r2SCAN predicts that cleavage on the (110) plane of cubic BaSnO₃ (barium tin oxide) (Pm3̄m) (cubic perovskite structure) (remark: this method missed its lab check; may depend on the slab's thickness; leaves out plastic flow and lattice trapping) has a mode I Griffith fracture toughness of 0.87 MPa m^0.5.

r2SCAN predicts that cleavage on the (101) plane of tetragonal IrO₂ (iridium oxide) (P4₂/mnm) (rutile-type structure) (remark: this method missed its lab check; leaves out plastic flow and lattice trapping) has a lowest mode-I Griffith critical stress intensity K_G among all crack-front directions of 1.20 MPa m^0.5 and a maximum Griffith mode-I fracture toughness over crack-front directions of 1.24 MPa m^0.5.

r2SCAN gives cleavage on the (10-10) plane of hexagonal Y (P6₃/mmc) (remark: this method missed its lab check; a lower, probably false magnetic state was set aside; leaves out plastic flow and lattice trapping) a lowest mode-I Griffith critical stress intensity K_G among all crack-front directions of 0.372 MPa m^0.5 and a maximum Griffith mode-I fracture toughness over crack-front directions of 0.375 MPa m^0.5.

r2SCAN gives cleavage on the (10-11) plane of LiTaO3 (R3c) (LiNbO3-type structure) (remark: this method missed its lab check; may depend on the slab's thickness; the slab may have begun to change phase, so it may depend on the thickness; leaves out plastic flow and lattice trapping) a mode I Griffith fracture toughness of 0.82 MPa m^0.5.

r2SCAN predicts that cleavage on the (001) plane of orthorhombic Ni₂Si (nickel silicide) (Pnma) (Co2Si-type structure, axes b < a < c) (remark: this method missed its lab check; leaves out plastic flow and lattice trapping) has a lowest mode-I Griffith critical stress intensity K_G among all crack-front directions of 1.01 MPa m^0.5 and a maximum Griffith mode-I fracture toughness over crack-front directions of 1.06 MPa m^0.5.